First-principles data

O1 P1 Y1 Zn1 (R3̄m, No. 166) by a photodiode's simulation (drift-diffusion, with HSE06's gap and carriers and r2SCAN+rVV10's spectrum) (remark: for evenly absorbed light, since the calculation absorbs none) -> photodiode bandwidth 26.42 GHz, saturation current density 16849.9 A/cm²
Al1 Cl3 (C2/m, No. 12) by a photodiode's simulation (drift-diffusion, with HSE06's gap and AMSET on r2SCAN's bands) (remark: for evenly absorbed light, since the calculation absorbs none) -> photodiode bandwidth 2.4582 GHz, saturation current density 646.3 A/cm²
chalcopyrite CuAlTe₂ by a photodiode's simulation (drift-diffusion, with HSE06's gap and AMSET on r2SCAN's bands) -> photodiode bandwidth 42.62 GHz, bandwidth-efficiency product 5.09 GHz, saturation current density 10335.6 A/cm², quantum efficiency at 580 nm 12 %
Ag1 F6 Ge1 Li1 (P3̄1c, No. 163), wavelength: 193, thickness: 2000, diameter: 50, bias: 3, gap: HSE06, bands: semilocal, hole mobility: 0.68 by a photodiode's simulation (drift-diffusion from r2SCAN and HSE06, with an input set by hand) (remark: with an input set by hand) -> photodiode bandwidth 0.76 GHz, quantum efficiency at 193 nm 100 %, bandwidth-efficiency product 0.76 GHz, saturation current density 46.4 A/cm²
In3 Rb1 S5 (P2/m, No. 10) by a photodiode's simulation (drift-diffusion, with HSE06's gap and AMSET on r2SCAN's bands) -> photodiode bandwidth 0.89 GHz, bandwidth-efficiency product 0.89 GHz, saturation current density 96.7 A/cm², quantum efficiency at 355 nm 100 %
Ag1 Cd1 Cu1 S4 Sn1 (I4̄, No. 82), wavelength: 850, thickness: 800, diameter: 10, bias: 2.8, gap: HSE06, bands: hse06, hole mobility: 16 by a photodiode's simulation (drift-diffusion from r2SCAN and HSE06, with an input set by hand) (remark: with an input set by hand) -> photodiode bandwidth 37.06 GHz, quantum efficiency at 850 nm 98 %, bandwidth-efficiency product 36.47 GHz, saturation current density 8026.2 A/cm²
La3 O6 Y1 (R3̄, No. 148) by a photodiode's simulation (drift-diffusion, with HSE06's gap and AMSET on r2SCAN's bands) -> photodiode bandwidth 4.12 GHz, bandwidth-efficiency product 4.12 GHz, saturation current density 526.3 A/cm², quantum efficiency at 193 nm 100 %
In2 S2 Se1 (I4₁md, No. 109) by a photodiode's simulation (drift-diffusion, with HSE06's gap and AMSET on r2SCAN's bands) -> photodiode bandwidth 3.48 GHz, bandwidth-efficiency product 3.48 GHz, saturation current density 165.2 A/cm², quantum efficiency at 355 nm 100 %
Ge1 In2 N4 Zn1 (I4̄2m, No. 121) by a photodiode's simulation (drift-diffusion, with HSE06's gap and carriers and r2SCAN's spectrum) (remark: for evenly absorbed light, since the calculation absorbs none) -> photodiode bandwidth 27.71 GHz, saturation current density 8424.4 A/cm²
Hg3HfTe2Cl6 (P21/c) by a photodiode's simulation (drift-diffusion, with HSE06's gap and AMSET on r2SCAN's bands) -> photodiode bandwidth 0.37 GHz, bandwidth-efficiency product 0.37 GHz, saturation current density 46.4 A/cm², quantum efficiency at 266 nm 100 %
baddeleyite-type ScOF by a photodiode's simulation (drift-diffusion, with HSE06's gap and AMSET on r2SCAN's bands) (remark: for evenly absorbed light, since the calculation absorbs none) -> photodiode bandwidth 0.84 GHz, saturation current density 303.7 A/cm²
YInSe3 (Pnma), wavelength: 850, thickness: 600, diameter: 5, bias: 1.2, gap: HSE06, bands: hse06 by a photodiode's simulation (drift-diffusion, with HSE06's gap and carriers and r2SCAN+rVV10's spectrum) -> photodiode bandwidth 3.29 GHz, quantum efficiency at 850 nm 22 %, bandwidth-efficiency product 0.73 GHz, saturation current density 1876.7 A/cm²
kesterite Ag₂ZnSnTe₄ by a photodiode's simulation (drift-diffusion, with HSE06's gap and carriers and r2SCAN's spectrum) -> photodiode bandwidth 27.63 GHz, bandwidth-efficiency product 27.58 GHz, saturation current density 2872.3 A/cm², quantum efficiency at 980 nm 100 %
Sr2YAg5S6 (C2/m) by a photodiode's simulation (drift-diffusion, with HSE06's gap and AMSET on r2SCAN's bands) -> photodiode bandwidth 2.17 GHz, bandwidth-efficiency product 2.17 GHz, saturation current density 187.0 A/cm², quantum efficiency at 355 nm 100 %
Cd2 Hg1 Se1 Te2 (I4̄m2, No. 119), wavelength: 850, thickness: 600, diameter: 5, bias: 1.2, gap: HSE06, bands: hse06, hole mobility: 27 by a photodiode's simulation (drift-diffusion from r2SCAN+rVV10 and HSE06, with an input set by hand) (remark: with an input set by hand) -> photodiode bandwidth 38.05 GHz, quantum efficiency at 850 nm 95 %, bandwidth-efficiency product 36.18 GHz, saturation current density 6216.0 A/cm²
As1 In1 Se1 (Pnma, No. 62) by a photodiode's simulation (drift-diffusion, with HSE06's gap and carriers and r2SCAN+rVV10's spectrum) -> photodiode bandwidth 28.04 GHz, bandwidth-efficiency product 19.49 GHz, saturation current density 11347.4 A/cm², quantum efficiency at 850 nm 70 %
Ga2 N4 Sr3 (Pnna, No. 52) by a photodiode's simulation (drift-diffusion, with HSE06's gap and AMSET on r2SCAN's bands) -> photodiode bandwidth 3.39 GHz, bandwidth-efficiency product 3.39 GHz, saturation current density 379.3 A/cm², quantum efficiency at 355 nm 100 %
alpha-GaAsO₄ by a photodiode's simulation (drift-diffusion, with HSE06's gap and AMSET on r2SCAN's bands) -> photodiode bandwidth 11.56 GHz, bandwidth-efficiency product 11.56 GHz, saturation current density 1062.7 A/cm², quantum efficiency at 193 nm 100 %
GeO2 (Pa-3) by a photodiode's simulation (drift-diffusion, with HSE06's gap and AMSET on r2SCAN's bands) -> photodiode bandwidth 13.45 GHz, bandwidth-efficiency product 13.45 GHz, saturation current density 1453.2 A/cm², quantum efficiency at 248 nm 100 %
F6 La1 Li1 Sr1 (P3, No. 143) by a photodiode's simulation (drift-diffusion, with HSE06's gap and AMSET on r2SCAN's bands) (remark: for evenly absorbed light, since the calculation absorbs none) -> photodiode bandwidth 0.0339 GHz, saturation current density 28.4 A/cm²
Be1 Hg3 S4 (I4̄2m, No. 121) by a photodiode's simulation (drift-diffusion, with HSE06's gap and AMSET on r2SCAN's bands) -> photodiode bandwidth 7.19 GHz, bandwidth-efficiency product 7.19 GHz, saturation current density 473.5 A/cm², quantum efficiency at 355 nm 100 %
Cd5 S4 Se1 (Cmc2₁, No. 36), wavelength: 850, thickness: 600, diameter: 5, bias: 1.2, gap: HSE06, bands: hse06 by a photodiode's simulation (drift-diffusion, with HSE06's gap and carriers and r2SCAN+rVV10's spectrum) (remark: for evenly absorbed light, since the calculation absorbs none) -> photodiode bandwidth 7.06 GHz, saturation current density 1912.2 A/cm²
Ba3 Br2 O5 Sc2 (I4/mmm, No. 139) by a photodiode's simulation (drift-diffusion, with HSE06's gap and AMSET on r2SCAN's bands) -> photodiode bandwidth 2.52 GHz, bandwidth-efficiency product 2.52 GHz, saturation current density 356.7 A/cm², quantum efficiency at 193 nm 100 %
As2 Ba2 O8 Pd1 (C2/m, No. 12), wavelength: 193, thickness: 2000, diameter: 50, bias: 3, gap: HSE06, bands: semilocal by a photodiode's simulation (drift-diffusion, with HSE06's gap and AMSET on r2SCAN's bands) -> photodiode bandwidth 0.11 GHz, quantum efficiency at 193 nm 100 %, bandwidth-efficiency product 0.11 GHz, saturation current density 5.0 A/cm²